According to r²SCAN, a (110)-oriented surface of Pd21Ge8 (space group I41/a, #88) (Pd-terminated, with Ge beneath) has a work function Φ of 4.6 eV.
At the r²SCAN level, the (110) surface of V7O13 (space group P-1) (ending in VO2 (out of V3O4) over VO2 (out of VO3), VO, O, VO2, V, 2 O, O and O) shows a work function Φ of 5.3 eV.